formula & space group & theory & E_form [eV/atom] \\
\hline
CHfSiV & No. 123 & PET-OMat-S (machine-learned potential) & 0.16 \\
AgRu3 & No. 123 & PBEsol & 0.36 \\